Simulation summary

Task: estimate the RPBE//r2SCAN+rVV10 result for the reaction O(surface) + Cl2(g) → 2 Cl(surface) + 1/2 O2(g) on TiO2 (anatase) (101) surface, clean before treatment, with O loss of 5.2 atoms/nm² compensated by 2 Cl per lost O (1.16 nm² supercell) (remark: not checked against measurements).
Answer: mean ΔE_rxn from zero up to this coverage 0.68 eV

Q: What does HSE06//r2SCAN+rVV10 give for the reaction HBr(g) → HBr(surface, split or whole) on initially bare MgO(100), after adsorbing 0.7 HBr per nm² (1.41 nm² cell) (remark: not checked against measurements)?
A: The mean ΔE_rxn from zero up to this coverage is -1.32 eV.

Task: estimate the HSE06//r2SCAN+rVV10 result for the reaction OH(surface) + HF(g) → F(surface) + H2O(g) on F-exchanged β-Si3N4(0001) (initially 6.0 OH and 6.0 NH per nm², 0.7 OH per nm² replaced by F) (1.50 nm² supercell) (remark: not checked against measurements; the starting surface has a lower form).
Answer: mean ΔE_rxn from zero up to this coverage -0.36 eV

Q: What does RPBE//r2SCAN+rVV10 give for the reaction HF(g) → HF(surface, split or whole) on hydroxylated monoclinic HfO2 (001) surface with 7.6 bridging OH/nm², after uptake of 1.9 HF/nm² (1.05 nm² supercell) (remark: not checked against measurements)?
A: The mean ΔE_rxn from zero up to this coverage is -0.98 eV and the avg. reaction energy, initial coverage 0.9 nm⁻², final coverage as stated is -1.06 eV.

Q: What does RPBE//r2SCAN+rVV10 give for the reaction H(surface) + 1/2 Br2(g) → Br(surface) + 1/2 H2(g) on Si(111), with one H on each top Si atom, after replacing 0.9 H per nm² by Br (1.15 nm² cell) (remark: r2SCAN+rVV10 missed its lab check on metals)?
A: The mean ΔE_rxn from zero up to this coverage is -1.17 eV.

Q: What does RPBE//r2SCAN+rVV10 give for the reaction O(surface) + F2(g) → 2 F(surface) + 1/2 O2(g) on rearranged form of fluorinated β-Ga2O3(010), with terminal F and bridging F, after replacing 1.5 O per nm² by 2 F each (1.37 nm² supercell) (remark: not checked against measurements)?
A: The mean ΔE_rxn from zero up to this coverage is -3.58 eV.

Task: estimate the HSE06//r2SCAN+rVV10 result for the reaction O(surface) + Cl2(g) → 2 Cl(surface) + 1/2 O2(g) on initially clean amorphous Al2O3 with 7.2 O atoms per nm² each replaced by 2 Cl (1.11 nm² supercell) (remark: not checked against measurements; a rebuilt layer, which a real surface needn't reach; one patch of a glass that a learned potential made).
Answer: mean ΔE_rxn from zero up to this coverage 0.18 eV

Q: What does rev-vdW-DF2//r2SCAN+rVV10 give for the reaction HF(g) → F(surface) + 1/2 H2(g) on F-covered Cu(111) at a coverage of 13.7 F atoms/nm², starting from the clean surface (0.66 nm² supercell) (remark: r2SCAN+rVV10 missed its lab check; a rebuilt layer, which a real surface needn't reach)?
A: The mean ΔE_rxn from zero up to this coverage is 0.11 eV.

Task: estimate the RPBE//r2SCAN+rVV10 result for the reaction HCl(g) → Cl(surface) + 1/2 H2(g) on Cl-covered Al(100) at a coverage of 9.4 Cl atoms/nm², starting from the clean surface (1.27 nm² supercell) (remark: r2SCAN+rVV10 missed its lab check; a rebuilt layer, which a real surface needn't reach).
Answer: mean ΔE_rxn from zero up to this coverage -1.04 eV

Q: What does rev-vdW-DF2//r2SCAN+rVV10 give for the reaction H(g) → H(surface) on H-covered Pd(111) at a coverage of 15.3 H atoms/nm², starting from the clean surface (0.79 nm² supercell) (remark: r2SCAN+rVV10 missed its lab check; its electronic state is in doubt; r2SCAN+rVV10's magnetism here may be an artefact)?
A: The mean ΔE_rxn from zero up to this coverage is -2.91 eV.

Q: What does HSE06//r2SCAN+rVV10 give for the reaction H2O(g) → O(surface) + H2(g) on Si0.5Ge0.5(100)-(2×1), with one Cl on each dimer atom, after adsorbing 13.1 O per nm² (1.23 nm² cell) (remark: r2SCAN+rVV10 missed its lab check on metals; a rebuilt layer, which a real surface needn't reach; one random arrangement of the alloy)?
A: The mean ΔE_rxn from zero up to this coverage is -1.07 eV.

Q: What does RPBE//r2SCAN+rVV10 give for the reaction 1/2 Cl2(g) → Cl(surface) on Cl-covered NiAl(110) at a coverage of 1.1 Cl atoms/nm², starting from the clean surface (0.92 nm² supercell) (remark: r2SCAN+rVV10 missed its lab check)?
A: The mean ΔE_rxn from zero up to this coverage is -1.40 eV.